Calculated properties

Within r2SCAN ΔSCF, a complex of Al-site Hf and Al-site Hf in α-Al₂O₃ (charge -2, atom: Hf with 6 O at 2.02 to 2.29 Å, part of the defect) (remark: such values missed their lab check, which had only other elements; the frozen core may make Hf's shifts 10 to 20% too large; less sure, as charge may have moved towards the hole) is found to have a core-level Hf 4f binding-energy shift (relative to Hf on Al's site at charge +1) of -4.94 eV and a final-state (screening) part of the Hf 4f shift (relative to Hf on Al's site at charge +1) of -0.80 eV.

Within r²SCAN, a complex of the O self-interstitial and Si-site P in low quartz (SiO₂) (spin magnetic moments of 1 and 0 μB in charge states 0 and -1, respectively, metastable in charge state -1) is found to have a mass-weighted displacement ΔQ between the charge states (0/-1) of 3.15 amu^½ Å and a largest displacement of an atom between the charge states (0/-1) of 0.43 Å.

Within r2SCAN on HSE06 geometries, a complex of Hf-site W and Hf-site Sn in m-HfO₂ (charge -2, spin 1, about C1 symmetry, nucleus: Sn with 4 O at 2.16 to 2.47 Å, part of the defect, 3.25 Å from the atom with the most spin) (remark: the isotropic part lacks core polarization) is found to have an isotropic ¹¹⁹Sn hyperfine coupling a of 18.1 MHz and an axial ¹¹⁹Sn hyperfine coupling b (A∥ = a + 2b) of -3.98 MHz.

Within r²SCAN, an intact Al–O bond close to the Al₂O₃/In₀.₅Ga₀.₅As(001) interface with As termination (1.0 Å into the amorphous Al2O3 from interface 1, the upper As-terminated (001) face of In0.5Ga0.5As against Al2O3, total charge 0, reaction: Al-O + HCl → Al-Cl + H-O) (remark: one path at one site in one model; the bonds that change differ from those named; an end point may not be fully relaxed; not checked against measurements) is found to have an energy of the final state relative to the neutral site alone and HCl in the gas of 0.06 eV.

Al(N(CH₃)₂)2Cl(ads) on NiAl(100) (Al termination) was studied in rev-vdW-DF2 (remark: this method missed its lab check on binding energies), where its harmonic free energy of adsorption at 10 Pa (200 °C) equals -1.98 eV, its harmonic free energy of adsorption at 10 Pa (300 °C) equals -1.65 eV and its harmonic free energy of adsorption at 10 Pa (400 °C) equals -1.33 eV.

Co at the coherent interface of Ir(111) with Ru(0001) (one solute atom per 0.77 nm², matched at 1:1 surface cells, rotated by 0°, Ru strained by 0.5% and 0.5%) was studied in r²SCAN (remark: not checked against measurements; an idealized interface, with no sites tried inside the Ru), where its segregation energy from a substitutional site in bulk Ir (negative if bound) (most stable site) equals 0.03 eV.

Within r²SCAN, vacancy-compensated Y-doped Pca2₁ Hf₀.₂₅Zr₀.₇₅O₂, Y on 6.25% of cation sites and vacancies on 1.56% of O sites (fully relaxed (zero stress), one Zr₂₃Hf₇Y₂O₆₃ SQS realization, single ferroelectric domain, Voigt axes 1 ∥ long lattice vector and 3 ∥ P counted from fluorite) (remark: not checked against measurements) is found to have an elastic constant C44 of 82 GPa, an elastic constant C55 of 74 GPa and an elastic constant C66 of 110 GPa.

Within r2SCAN+rVV10, the ligand transfer F* + SiCl2(CH3)2 → Cl* + SiFCl(CH3)2, which hands Cl to a top Ga atom (originally bonded to 6 F) on six-coordinated surface site of GaF₃(011̄2) (2.01 nm² surface cell) is found to have a length of the new Cl-Ga bond in the product of 2.13 Å.

An O atom (bonded to 4 Zn; 3.22 Å from the defect) at an O vacancy holding one H (charge -1; as H on metal; the missing O was bonded to 2 In and 2 Zn; nearest metals Zn at 2.1 Å, In at 2.2 Å, In at 2.3 Å, Zn at 2.8 Å and Zn at 3.0 Å) in amorphous In-Zn oxide (In:Zn = 1:3) was studied in HSE06 on r2SCAN geometries (remark: such values missed their lab check; a learned potential made the glass; it may ionize in a larger cell; metals trap two of the electrons, and in HSE06 such forms are almost never as stable as charge +1), where its quadrupole coupling C_Q of ¹⁷O equals -1.42 MHz.

Within r2SCAN+rVV10, a surface W atom (bonded to H and 10 W, and to 2 C of the adsorbate; 0.1 Å above the adsorbate-free surface's top heavy atom) beside intact adsorbed butanal on bare W(110) slab (adsorbed at a surface density of 0.88 × 10¹⁴ per cm²) is found to have a bond length W-H of 2.06 Å, a shortest bond length W-W of 2.75 Å, a longest bond length W-W of 3.20 Å, a shortest bond length W-C (to the adsorbate) of 2.36 Å and a longest bond length W-C (to the adsorbate) of 2.60 Å.

Within HSE, Ga-site W in zinc blende GaAs (charge 0, spin 1/2, about D2d symmetry, nucleus: W with 4 As at 2.45 Å, part of the defect and with the most spin) (remark: transition-metal guests' couplings missed their lab check; the ground state is unsure; the orbital term is left out, and may be large; the isotropic part lacks core polarization; in a test radical the isotropic part was over 25% off the all-electron value) is found to have an axial ¹⁸³W hyperfine coupling b (A∥ = a + 2b) of 20.8 MHz.

Within HSE06 on r2SCAN geometries, an H atom (neighbours In at 1.84 Å (which has 4 O), In at 1.95 Å (5 O); nearest O at 2.53 and 2.68 Å) at an O vacancy holding one H (charge -1; as H on metal; the missing O was bonded to 4 In; nearest metals In at 1.9 Å, In at 2.1 Å, In at 2.4 Å, In at 2.9 Å and Ga at 3.5 Å) in a-InGaZnO (In:Ga:Zn = 3:2:1) (remark: such values missed their lab check, which had only other elements; a learned potential made the glass; it may ionize in a larger cell; metals trap two of the electrons, and in HSE06 such forms are almost never as stable as charge +1) is found to have a quadrupole coupling C_Q of ²H of 0.059 MHz and a field-gradient asymmetry η of 0.22.

Within rev-vdW-DF2, WCl6 adsorbed on Si-terminated tetragonal WSi2(112) precovered with 4.8 I per nm² (1.24 nm² cell) (remark: the layer rearranges into a higher form than its reference, and a lower one may exist) is found to have a longest W-Cl bond length within the adsorbate of 2.33 Å.

Within HSE06-D3(BJ) on r2SCAN+rVV10 geometries, free-standing monolayer h-BN with a four-atom hole (one B and its three neighbours) (periodic sheet of 68 atoms per cell) is found to have a computed gap between the filled and empty levels at Γ of 4.97 eV.

Within r2SCAN + one-dimensional multiphonon theory with HSE06 coupling, a complex of a substitutional P impurity and a substitutional P impurity in α-Ge (spin magnetic moments of 1 and 0 μB in charge states +1 and 0, respectively) (remark: the pair isn't bound at some charges; from an extrapolated curve; other routes probably dominate; such values missed their lab check badly, and real capture can be far faster) is found to have a direct multiphonon capture cross-section at 300 K (electron capture at charge +1) of 3.3e-14 cm².

Within HSE, F on O's site next to Ti on Zr's site in monoclinic ZrO2 in P21/c (charge 0, spin 1/2, on the O site with 3 Zr at a mean 2.09 Å, about C1 symmetry, nucleus: Zr with 7 O at 2.06 to 2.29 Å, 3.38 Å from the atom with the most spin) (remark: hardly checked against measurements for such a metal; the isotropic part lacks core polarization) is found to have an axial ⁹¹Zr hyperfine coupling b (A∥ = a + 2b) of -0.32 MHz.